ceria (CeO2) (Fm-3m), -1.5% uniaxial strain along [001]; r²SCAN; lowest Γ-point phonon frequency excluding acoustic modes (imaginary reported as negative): 276.9 cm^-1; average lattice thermal conductivity at 300 K: 15.71 W m-1 K-1; phonon thermal conductivity perpendicular to the c-axis at 300 K: 15.53 W m-1 K-1; c-axis lattice thermal conductivity at 300 K: 16.07 W m-1 K-1; average lattice thermal conductivity of the isotopically pure crystal at 300 K: 15.74 W m-1 K-1; vs lab value: unstrained CeO2 (Fm-3m): thermal conductivity 12.1 W/(m K) (ceramic, 99+% pure, density 7.0 g/cm3), thermal conductivity 11.5 W/(m K) (ceramic, 311 K, not fully dense, bulk density 6.20 g/cm3, high vacuum apparatus); unstrained CeO2 (fluorite, Fm-3m): thermal conductivity 12 W/(m K)
Ca$_{2}$Ni$_{4}$B$_{4}$ON (Cmmm, no. 65); BEEF-vdW; density of states within about 0.4 eV of the Fermi energy: 0.400 states/eV per atom
BeIn$_{2}$SiN$_{4}$ (I-42m, no. 121); revM11; calculated direct band gap: 8.126 eV
HgBe$_{3}$S$_{2}$Se$_{2}$ (Pmm2, no. 25); SCAN+rVV10; calculated direct band gap: 1.847 eV
antiperovskite Mn$_{4}$N (Pm-3m, no. 221), at 3 GPa; PBEsol; total magnetic moment per atom: 0.32 μB/atom; vs lab value: Mn4N (Pm-3m) at ambient pressure: saturation moment per atom 0.192 μB (0 K)
stannite Cu2ZnGeSe4 (I-42m), -3.6% uniaxial strain along [100]; PBEsol0; calculated bandgap: 1.52 eV; vs lab value: unstrained Cu2ZnGeSe4 (tetragonal): band gap 1.63 eV
Cu$_{2}$HgGeS$_{2}$Te$_{2}$ (Fmm2, no. 42), on the lattice of Cu2HgSnS2Te2; MS-PBEl; density of states within about 0.2 eV of the Fermi energy: 0.127 states/eV per atom
RbNa2H3 (Immm), -0.75% uniaxial strain along [001]; LDA; calculated bandgap: 2.82 eV
TaTiMoP$_{3}$ (R3, no. 146); PET-OMAD-S (machine-learned potential) (remark: without LO-TO splitting); highest optical phonon frequency at Γ: 399 cm^-1
Nb (Fddd), +1.5% biaxial strain in the (010) plane; EAM (force field); energy relative to the unstrained structure: 4.419 meV per atom; average in-plane normal stress (+ tensile, − compressive): 2.512 GPa
Ti$_{5}$Ir (Cmmm, no. 65); PET-OMat-S (machine-learned potential) (remark: without LO-TO splitting); highest optical phonon frequency at Γ: 253 cm^-1
Zn$_{2}$Cd$_{4}$SeTe$_{5}$ (P3m1, no. 156), -1.5% biaxial strain in the (0001) plane; PBEsol; energy relative to the unstrained structure: 3.559 meV per atom; average in-plane normal stress (+ tensile, − compressive): -1.246 GPa